Computed values

[r²SCAN+D3(BJ)] trigonal BaSbAs (P3m1, No. 156) (remark: doubtful): Fermi-surface average of vF = 6.611 10⁵ m/s
[DFT-PBEsol] tetragonal Pd3NbMg2 (P4/mmm, No. 123), (100) in-plane biaxial strain of +1%: DOS within ~0.2 eV of EF = 0.432 states/eV per atom, E_strain = 2.463 meV/atom, mean biaxial stress (tension positive) = 2.356 GPa
[DFT-PBEsol] tetragonal lanthanum tantalate (LaTaO4) (I41/a, No. 88): lowest optical-branch frequency at the BZ center (negative for an imaginary mode) = 57.91 cm^-1
[DFT-PBEsol] In2AlGaTe4 (P1): K0 = 23 GPa
[DFT-r2SCAN] tetragonal CdCs2Cl2Br2 (I4/mmm, No. 139): effective mass of electrons = 0.48 mₑ
[rev-vdW-DF2] RbCd4P2Bi (R-3m): DOS within ~0.2 eV of EF = 0.161 states/eV per atom
[DFT-r2SCAN] MgCdZn2O4 (P-42m): volume = 12.8 Å^3/atom
[r²SCAN+D3(BJ)] monoclinic ordered Cu2ZrSe1.5S1.5 (Cm, No. 8): heat of formation = -0.97 eV/atom
[RPA@r²SCAN] B19 PtMo: heat of formation = -0.37 eV/atom
[r²SCAN+D3(BJ)-ATM] In2Ga3P4Sb (R3m), -0.8% biaxial strain in the (0001) plane: volume = 23.6 Å^3/atom
[DFT-HSE06] LaYO3 (R-3): heat of formation = -3.57 eV/atom
[PET-OMat-S (machine-learned potential)] hexagonal Ga2Ti6P (P-62m, No. 189): stiffness matrix element C44 = 85.56 GPa, VRH Poisson's ratio = 0.275, vL (polycrystal) = 6.447 km/s, isotropic aggregate VS = 3.589 km/s, Debye temperature from elastic constants = 471.6 K